rock-salt ScN, (001)-oriented surface, 13.6 Å slab by PBEsol (remark: doubtful: it includes the strain energy of another functional's geometry) => surface energy γ 1.37 J/m^2
NaMo3Se3 (space group P63/m), (0001) surface, 6.7 Å film by MACE-MPA-0+D3(BJ) (machine-learned potential) => surface energy γ 1.23 J/m^2
fluorite-type CoSi2, (111)-oriented surface, 12.3 Å slab by PBEsol => surface energy γ 1.72 J/m^2
hexagonal ScAgGe (space group P-62m) by PET-OMat-S (machine-learned potential) => formation energy -0.57 eV per atom
rhombohedral Zr3C2 (space group R-3c), (0001)-oriented surface, 8.0 Å slab by LDA => electronic density of states near the Fermi level (within about 0.4 eV) 0.893 states/eV per atom
CsKSe (space group F-43m), (110) surface, 11.3 Å film by WC (remark: doubtful: it includes the strain energy of another functional's geometry) => surface energy γ 0.18 J/m^2
olivine LiFeAsO4 by WC (remark: not the ground state) => magnetization M 0.57 μB/atom
matlockite-type BaFI, sulfur substitutional on iodine, sublattice concentration 1/8 by revPBE (remark: doubtful: it includes the strain energy of another functional's geometry) => energy of substitution 2.14 eV
orthorhombic Si2CGe (space group Pmc21), phosphorus substitutional on germanium, 12.5% P doping by r2SCAN => a-axis lattice constant 3.459 Å, b-axis lattice constant 6.064 Å, cell length c 5.682 Å, doped-site bond distance d_avg, averaged over the 4 nearest neighbours 2.309 Å, change in average atomic volume -0.665 %
nevskite (BiSe) (space group P-3m1), Pb substituting for Bi (site 2 of 3), 1 in 18 by PBE+D3(BJ) => energy of substitution -0.27 eV
orthorhombic W2MoS6O3 (space group Cmmm) by PET-OMAD-S (machine-learned potential) => Debye temperature (elastic) 442.8 K
Ta (space group Im-3m), (110) surface, 9.3 Å film by RPBE (remark: doubtful: it includes the strain energy of another functional's geometry) => surface energy γ 2.28 J/m^2; vs measured: Ta (bcc, Im-3m): mean surface energy = 2.8 J/m²
trigonal SnGe2Se2Te (space group P3m1) by PBE => a-axis lattice constant 4.147 Å, cell length c 10.72 Å
monoclinic Mg3Cd2Be2ZnS8 (space group P2) by PBE (remark: doubtful: it includes the strain energy of another functional's geometry) => energy of mixing ΔE_mix (reference states: Mg3Cd2Zn3S8 and Mg3Cd2Be3S8, both in space group Cmm2) -7.285 meV atom⁻¹
orthorhombic Nb2WMo (space group Cmmm), (010)-oriented surface, 4.5 Å slab by r2SCAN (remark: doubtful: it includes the strain energy of another functional's geometry) => surface energy γ 2.71 J/m^2
orthorhombic RbHg2 (space group Imma) by PBE (remark: doubtful: it includes the strain energy of another functional's geometry) => formation energy -0.25 eV per atom
trigonal SrCa2F6 (space group P-3m1), (10-10)-oriented surface, 10.2 Å slab by PBEsol => average distance from each atom to its closest neighbor 2.264 Å, film thickness t from the outermost nuclear positions 9.346 Å, minimum distance between any two atoms 2.081 Å
WMoTe4, P substituting for Te (site 2 of 4) in a sheet, 6.25% P by PBEsol => thickness between the outermost atoms 4.212 Å, doped-site bond distance d_avg, averaged over the 3 nearest neighbours 2.437 Å, ΔA_atom/A_atom -1.852 %
In4AlN2Sb3 (space group R3m), (11-20) surface, 4.1 Å film by r2SCAN+D3(BJ)-ATM => CBM depth below vacuum 3.86 eV
cubic Al3InN4 (space group P-43m) by PBE (remark: doubtful: it includes the strain energy of another functional's geometry) => energy of mixing ΔE_mix (reference states: InN and AlN, both in space group F-43m) 60.14 meV atom⁻¹
WVO4 (space group Cmmm), (100) surface, 6.6 Å film by PBE => calculated electronic band gap 0.00 eV
Ta2Ga3, (100) film, around 10 Å thick, {310} surface in the parent cubic setting by PBE => electronic density of states near the Fermi level (within about 0.2 eV) 0.574 states/eV per atom
cubic BaSrZr2O6 (space group Fm-3m) by rigid-ion Morse (force field) => VRH shear modulus G 102.8 GPa, Hill-averaged Young's modulus 259.2 GPa, highest Gamma-point phonon wavenumber of the calculated cell 954.4 cm-1, Poisson's ratio (Voigt–Reuss–Hill average) 0.261, vL (polycrystal) 7.448 km s⁻¹, aggregate shear-wave velocity VS 4.234 km s⁻¹
monoclinic IrPtGeSi (space group P21/m) by PBEsol => volume 15.1 A^3/atom
Heusler TiFe2Sn, aluminum substitutional on tin, 12.5% Al doping by PBEsol => electronic density of states near the Fermi level (within about 0.4 eV) 0.420 states/eV per atom
Pb2SnTiO6 (space group I4/m) by HSE06 => calculated electronic band gap 3.54 eV
Hf6SnSiO16 (space group C2/m) by RPBE (remark: doubtful: it includes the strain energy of another functional's geometry) => formation energy -2.88 eV per atom
trigonal CaPb3I8 (space group P-3m1) by r2SCAN+rVV10 (remark: doubtful) => mh* (harmonic average over directions) 0.887 m_0
monoclinic Sb4Se3Te3 (space group C2/m), (010)-oriented surface, 8.3 Å slab by HSE06 => calculated minimum direct energy gap 1.506 eV
TiO2(B), (110)-oriented surface, 7.1 Å slab by PBEsol => CBM depth below vacuum 4.50 eV; vs measured: TiO2 (phase not stated): electron affinity = 4.8 eV (single crystal, (110) face, derived from measured work function minus bulk Fermi level depth, UPS and conductivity)
BaSeS3 (space group P21/m), (100) surface, 5.4 Å film by PBEsol => CBM depth below vacuum 3.61 eV
Al2AsSb (space group Pmn21) by rSCAN (remark: doubtful: it includes the strain energy of another functional's geometry) => formation energy -0.44 eV per atom